compound & space group & system & functional & remark & result \\
\hline
tetragonal P3SeY4 & I4/mmm, No. 139 & - & GAM & - & DOS within ~0.2 eV of E_F 0.214 states/eV per atom \\
cubic Nb3Sn & - & - & HSE & - & DOS within ~0.2 eV of E_F 1.241 states/eV per atom \\
Au2Ni3Sn2 & R-3m & - & HSE & - & DOS within ~0.2 eV of E_F 0.338 states/eV per atom \\
tetragonal MoNbSi5Ti & P4/mmm, No. 123 & on the lattice of TiNbMoAl5 & HSEsol & - & DOS within ~0.2 eV of E_F 0.837 states/eV per atom \\
monoclinic CGaMo2 & C2/m, No. 12 & - & r²SCAN & - & DOS within ~0.2 eV of E_F 0.872 states/eV per atom; mean Fermi speed 3.562 10⁵ m/s \\
Sr2MnO3 & Immm & - & GGA-PBEsol & - & DOS within ~0.2 eV of E_F 0.186 states/eV per atom; near-E_F spin polarization -21.94 %; modulus of rigidity (Hill average) 65.81 GPa; VRH Young's modulus 162.2 GPa; largest local magnetic moment (spin contribution) 2.742 μ_B; isotropic Poisson ratio (VRH) 0.233 \\
1T-SiTe2 & - & - & HSEsol+SOC & doubtful & DOS within ~0.2 eV of E_F 0.282 states/eV per atom; mean Fermi speed 5.560 10⁵ m/s \\
trigonal Ga2NP & P3m1, No. 156 & - & r²SCAN & - & DOS within ~0.2 eV of E_F 0.062 states/eV per atom \\
C15 Cr2Nb & - & - & BEEF-vdW & - & DOS within ~0.2 eV of E_F 1.202 states/eV per atom \\
orthorhombic RhSr2Zn & Amm2, No. 38 & - & vdW-DF2 & - & DOS within ~0.2 eV of E_F 0.524 states/eV per atom; mean Fermi speed 4.223 10⁵ m/s \\
tetragonal Bi3GaHf2 & P-4m2, No. 115 & -3% biaxial strain in the (001) plane & r²SCAN & - & DOS within ~0.2 eV of E_F 0.369 states/eV per atom; E_strain 26.01 meV/atom; average in-plane stress (tensile positive) -6.064 GPa \\
orthorhombic Pt3Sc2Ta & Immm, No. 71 & - & r²SCAN & - & DOS within ~0.2 eV of E_F 0.456 states/eV per atom \\